With HSE06-D3(BJ)//r²SCAN+rVV10 with a ωB97M-V cluster correction, we obtain for the reaction Ge-H* + WF6 → Ge-WF5* + HF (ligand exchange on a hydrogen-ended surface) on Ge(111), with one H on each top Ge atom (1.25 nm² cell) (remark: not checked against measurements) a reaction energy (from the separated reactants to the separated products) of 0.70 eV, a reaction energy (from the separated reactants to the adsorbed products, before desorption) of 0.61 eV and a desorption energy of the gaseous product of 0.09 eV.
With DD-RSH-CAM, we obtain for a W-on-Al substitution (W_Al) in Al3GaP4 (P-43m) (chemically ordered alloy) a zero phonon line (hole capture at charge 0) of 1.56 eV, a relaxation energy (hole capture at charge 0) of 0.11 eV, an emission peak if radiative (hole capture at charge 0) of 1.44 eV and an emission width at 300 K (hole capture at charge 0) of 0.18 eV.
With RPBE on rescaled r²SCAN geometries, we obtain for a freestanding 1.91 nm thick membrane with (001) surface orientation, made of RhSi (Pnma) (24 atomic planes, both surfaces ending in Si 0.93 Å above the adjacent Rh plane as cut) a density of states at the Fermi level of 0.305 states/(eV atom).
With LAK on r²SCAN geometries, we obtain for InAs (F-43m) with Pb on 1.56% of the In sites (2.8×10²⁰ cm⁻³) (periodic array of neutral dopants, at the undoped r2SCAN+rVV10 lattice, no spin-orbit coupling) (remark: not checked against measurements; one dopant per cell can't show mixed charge states; dopant states pin the Fermi level, so the carrier count is an estimate) a number of free electrons per dopant of 0.16.
Calculations on the removal of one surface atom as SiBr(g) on 4H-SiC(0001):H (1 ML H on the top Si layer) after substitution of 1.0 H nm⁻² by Br (lateral cell area of 0.98 nm²) with r²SCAN+rVV10 (remark: not checked against measurements; an upper bound; on the hexagonally stacked one of this polytype's two terraces) yield a removal energy (at the easiest site found, with any ligands taken from the surface) of 9.44 eV.
Calculations on the etch step (*N)2(*NH)Si(NH2) + HF(g) + NH3(g) → (*N)(*NH)SiF(NH2) + *NH + NH3(g) (HF breaking the Si-N back bond (to *N), with NH3 as the proton's relay) on NH2/NH-terminated a-Si3N4 (4.3 NH2 nm⁻², 4.3 NH nm⁻²) (at the Si atom initially coordinated to four N atoms at 1.71, 1.71, 1.81 and 1.85 Å, breaking the 1.81 Å bond, 1.16 nm² supercell) with HSE06-D3(BJ)//r²SCAN+rVV10 (remark: not checked against measurements; one patch of a glass that a learned potential made; one site of one small amorphous model; the surface is metastable, as it has a lower form) yield a reaction energy (from the separated reactants to the separated products, at the best site found) of -2.17 eV.
With r²SCAN, we obtain for an ordered alloy with Ir on 1 of 16 Cu sites in Cu (Fm-3m) (neutral Cu15Ir cell of symmetry Im-3m, in tension along [110], other stresses relaxed) a volume change (at 8.8% tensile strain) of 1.5 % and a volume change (at 10% tensile strain) of 1.4 %.
With rev-vdW-DF2, we obtain for an ordered monolayer of the thiol C11H24OS (R-SH → RS* + H*, R = 11-hydroxyundecyl, H* on a surface anion) on bare SnO2(110) in the rutile structure (Γ = 3.11 molecules nm⁻², 2/cell) (remark: this kind of calculation missed its lab check; sensitive to the slab's thickness) a monolayer thickness (from the uncoated surface's top atom to the molecules', not counting H) of 8.7 Å.
Calculations on an extra W atom in organosilicate glass (SiCOH) with two methyl groups to three Si (charge 0, mean over cells) with r²SCAN (remark: the glass is a bond-switching model) yield a Bader charge of W (at the start of migration) of 1.71 e, a net spin moment (at the start of migration) of 0.5 μB, a distance from W to its nearest atom (at the start of migration) of 1.68 Å and a strain energy of the glass (at the start of migration) of 12.00 eV.
Calculations on O-vacancy defect near the interface of an amorphous La2O3 film on amorphous HfO2 (at a depth of 1.5 Å in amorphous La2O3 from interface 2, with 1 Hf and 2 La nearest neighbors, EF = E_VBM of a-La2O3, relative to molecular O2) with HSE06 (remark: one site in one model; a lower structure may be missing; not checked against measurements) yield a formation energy (charge +2) of -1.12 eV.
With r²SCAN+rVV10, we obtain for one O atom on free-standing graphene with a single C vacancy whose 3 rim atoms are replaced by N (remark: r2SCAN+rVV10 missed the one such barrier measured; bonds of the sheet break open) a barrier to pass through the sheet from where it lands of 2.49 eV, an energy relative to the free atom (at the transition state for passing through) of -0.40 eV, an energy relative to ½ O2 (at the transition state for passing through) of 2.41 eV and an energy relative to an adatom on the pristine sheet (at the transition state for passing through) of 1.40 eV.
Calculations on the etch step *ZnCl + HCl(g) → *ZnCl-Cl + H (on 1 S) (HCl splitting its H-Cl bond; once the site has reacted with 1 HCl) on bare zinc-blende ZnS(110) (1.22 nm² cell) with r²SCAN+rVV10 (remark: not checked against measurements) yield an adsorption energy before reaction (negative if bound) of -0.68 eV and a reaction energy (from the separated reactants to the product) of -0.34 eV.